Calculated properties

GGA-PBEsol gives Ag2 Br4 Hg1(1 0 1) surface (I-42m, No. 121) (10.7 Å film) an electron affinity χ of 4.94 eV.

GGA-PBEsol gives Cd2 Cs1 P2 Rb1(11-20) surface (P-3m1, No. 164) (4.4 Å film) a γ_surf of 0.37 J/m2.

r²SCAN gives the (11-20) surface of NaGaSi (P63/mmc) (6.1 Å film) an average nearest-neighbor distance ⟨dNN⟩ of 2.565 Å, a vertical distance between the film's topmost and bottommost nuclei of 4.697 Å and a minimum nearest-neighbour distance of 2.294 Å.

PET-OMAD-S (machine-learned potential) gives C1 Sc1 Y2 (C2/c, No. 15) a mean atomic volume of 22.5 Å³/atom.

HISS predicts that Ga substituting for Zn (14-fold site) in Rh3NiZn4 (P4/mmm) (12.5% Ga) has an average DOS within approximately ±0.4 eV of the Fermi level of 0.286 states/eV per atom.

r2SCAN+SOC gives Rh1 Ta1 (P2/m, No. 10) a formation energy of -0.48 eV per atom.

HSE predicts that Si at the B position (SiB) (site 5 of 7) in B7 N4 P3 (Imm2, No. 44) (7.14% Si) (remark: doubtful: the cell isn't fully relaxed) has a calculated width of the largest electronic gap close to EF of 0.777 eV and a calculated gap between the highest occupied and lowest unoccupied levels of 0.000 eV.

PBEsol+U gives Sb at the S position (SbS) in As1 Cu1 Li2 S4 (I-42m, No. 121) (1 in 20) a total spin moment per cell of 0.997 μ_B and a maximum local spin moment of 0.285 μ_B.